Compound	Symmetry	System	Method	Result
Sc6WO12	R-3	+5.4% shear strain between [1-100] and [0001]	PBEsol	E_strain 9.708 meV/atom; shear stress σs 5.155 GPa
NiGe2 (nickel digermanide)	Fm-3m	-	LDA	mean atomic volume 14.9 Å^3/atom